Calculated properties

Rb3IO5 (space group Cmcm), electrons as charge carriers / r²SCAN with spin–orbit coupling / thermoelectric power (TEP) at room temperature with doping of 1e+21 per cubic centimetre -20 μV K⁻¹
HfPdBa2O6 (space group Fm-3m), positive charge carriers (holes) / HSE06 with spin–orbit coupling / thermoelectric power (TEP) at room temperature with doping of 1e+18 per cubic centimetre 748 μV K⁻¹ / thermoelectric power (TEP) at room temperature with doping of 1e+19 per cubic centimetre 550 μV K⁻¹ / thermoelectric power (TEP) at room temperature with doping of 1e+20 per cubic centimetre 353 μV K⁻¹ / thermoelectric power (TEP) at room temperature with doping of 1e+21 per cubic centimetre 174 μV K⁻¹
Ga2Ba3Sb4 (space group C2/m), electrons as charge carriers / HSE06 with spin–orbit coupling / thermoelectric power (TEP) at room temperature with doping of 1e+18 per cubic centimetre -9 μV K⁻¹ / thermoelectric power (TEP) at room temperature with doping of 1e+19 per cubic centimetre -9 μV K⁻¹
SiC (space group P6_3mc), electrons as charge carriers / HSE06 with spin–orbit coupling / thermoelectric power (TEP) at room temperature with doping of 1e+18 per cubic centimetre -488 μV K⁻¹ / thermoelectric power (TEP) at room temperature with doping of 1e+19 per cubic centimetre -292 μV K⁻¹ / thermoelectric power (TEP) at room temperature with doping of 1e+20 per cubic centimetre -121 μV K⁻¹ / thermoelectric power (TEP) at room temperature with doping of 1e+21 per cubic centimetre -32 μV K⁻¹
HfGeTe (space group P4/nmm), positive charge carriers (holes) / r²SCAN with spin–orbit coupling (remark: The undoped crystal's own electrons and holes change the coefficient by 10 μV/K or more up to 10²¹ per cm³ at 300 K, up to 10²¹ at 600 K and up to 10²¹ at 900 K, and the second set's often at heavier doping and lower temperature too. Those values, of which some even have their sign reversed, hang on the overlap, and on giving electrons and holes the same relaxation time. r2SCAN can close a real gap. HSE06 gives these bands no gap) / thermoelectric power (TEP) at room temperature with doping of 1e+18 per cubic centimetre 1 μV K⁻¹ / thermoelectric power (TEP) at room temperature with doping of 1e+19 per cubic centimetre 1 μV K⁻¹ / thermoelectric power (TEP) at room temperature with doping of 1e+20 per cubic centimetre 0 μV K⁻¹ / thermoelectric power (TEP) at room temperature with doping of 1e+21 per cubic centimetre -4 μV K⁻¹
C2H6Ag2N12 (space group C2/c), positive charge carriers (holes) / HSE06 with spin–orbit coupling / thermoelectric power (TEP) at room temperature with doping of 1e+21 per cubic centimetre 44 μV K⁻¹
In2TeSe (space group P-6m2), positive charge carriers (holes) / r²SCAN with spin–orbit coupling (remark: The undoped crystal's own electrons and holes change the coefficient by 10 μV/K or more up to 10¹⁸ per cm³ at 600 K and up to 10¹⁹ at 900 K, and the second set's often at heavier doping and lower temperature too. Those values, of which some even have their sign reversed, hang on the gap, and on giving electrons and holes the same relaxation time. r2SCAN usually makes a gap too narrow. HSE06 gives these bands a gap of 0.59 eV) / thermoelectric power (TEP) at room temperature with doping of 1e+21 per cubic centimetre 11 μV K⁻¹
MgSb4Te7 (space group P-3m1), positive charge carriers (holes) / r²SCAN with spin–orbit coupling (remark: The undoped crystal's own electrons and holes change the coefficient by 10 μV/K or more up to 10¹⁸ per cm³ at 300 K, up to 10¹⁹ at 600 K and up to 10²⁰ at 900 K, and the second set's often at heavier doping and lower temperature too. Those values, of which some even have their sign reversed, hang on the gap, and on giving electrons and holes the same relaxation time. r2SCAN can close a real gap. HSE06 gives these bands a gap of 0.12 eV) / thermoelectric power (TEP) at room temperature with doping of 1e+19 per cubic centimetre 120 μV K⁻¹ / thermoelectric power (TEP) at room temperature with doping of 1e+20 per cubic centimetre 63 μV K⁻¹ / thermoelectric power (TEP) at room temperature with doping of 1e+21 per cubic centimetre 17 μV K⁻¹
La2TeO6 (space group P2_12_12_1), electrons as charge carriers / HSE06 with spin–orbit coupling / thermoelectric power (TEP) at room temperature with doping of 1e+21 per cubic centimetre -14 μV K⁻¹
Bi2CaBa2 (space group Cmc2_1), electrons as charge carriers / HSE06 with spin–orbit coupling / thermoelectric power (TEP) at room temperature with doping of 1e+18 per cubic centimetre -378 μV K⁻¹ / thermoelectric power (TEP) at room temperature with doping of 1e+19 per cubic centimetre -191 μV K⁻¹ / thermoelectric power (TEP) at room temperature with doping of 1e+20 per cubic centimetre -67 μV K⁻¹ / thermoelectric power (TEP) at room temperature with doping of 1e+21 per cubic centimetre -36 μV K⁻¹
Bi2Te3-type In2Te3 (space group R-3m), holes / HSE06 with spin–orbit coupling / thermoelectric power (TEP) at room temperature with doping of 1e+18 per cubic centimetre 8 μV K⁻¹ / thermoelectric power (TEP) at room temperature with doping of 1e+19 per cubic centimetre 8 μV K⁻¹ / thermoelectric power (TEP) at room temperature with doping of 1e+20 per cubic centimetre 8 μV K⁻¹
NaZnAs (space group P4/nmm), electrons / HSE06 with spin–orbit coupling / thermoelectric power (TEP) at room temperature with doping of 1e+18 per cubic centimetre -210 μV K⁻¹ / thermoelectric power (TEP) at room temperature with doping of 1e+19 per cubic centimetre -97 μV K⁻¹ / thermoelectric power (TEP) at room temperature with doping of 1e+20 per cubic centimetre -66 μV K⁻¹